Calculated properties

GaN, vacancy on the gallium sublattice next to a substitutional boron impurity at the gallium site (VGa–BGa), net spin 2 μB at charge -1 and 1 μB at charge -2
functional: DD-r²SCAN
total mass-weighted distortion ΔQ (-1/-2): 1.68 amu^½ Å
maximum atomic displacement between charge states -1 and -2: 0.10 Å

diamond cubic Si (Fd-3m), In on Si's site next to a vacancy of Si, net spin 2 μB at charge -1 and 1 μB at charge -2
functional: HSE06
remark: it has rearranged away from the named sites; the spin is unsure
total mass-weighted distortion ΔQ (-1/-2): 0.77 amu^½ Å
maximum atomic displacement between charge states -1 and -2: 0.04 Å

beta-Si3N4 (P63/m), Sb on N's site, on the N site with 3 Si neighbours at a mean 1.74 Å, net spin 0 μB at charge +4 and 1 μB at charge +3
functional: r2SCAN
remark: it has rearranged away from the named sites; an unsure charge correction; one charge would lose its carrier to a band
total mass-weighted distortion ΔQ (+4/+3): 2.65 amu^½ Å
maximum atomic displacement between charge states +4 and +3: 0.21 Å

monoclinic HfO2 (P2_1/c, monoclinic), substitutional carbon impurity at the oxygen site (CO), on the O site with 4 Hf neighbours at a mean 2.20 Å, net spin 1 μB at charge -1 and 0 μB at charge -2
functional: DD-r²SCAN
remark: one charge is never the lowest (negative U)
total mass-weighted distortion ΔQ (-1/-2): 2.49 amu^½ Å
maximum atomic displacement between charge states -1 and -2: 0.10 Å

alpha-quartz SiO2 (P3_221, trigonal), substitutional gallium impurity at the silicon site (GaSi), net spin 1 μB at charge 0 and 0 μB at charge -1
functional: r2SCAN
total mass-weighted distortion ΔQ (0/-1): 1.12 amu^½ Å
maximum atomic displacement between charge states 0 and -1: 0.07 Å

4H-SiC (P63mc), Co on Si's site, on the hexagonal site of Si, net spin 1 μB at charge 0 and 2 μB at charge -1, in a metastable form at charge -1
functional: HISS
total mass-weighted distortion ΔQ (0/-1): 0.80 amu^½ Å
maximum atomic displacement between charge states 0 and -1: 0.06 Å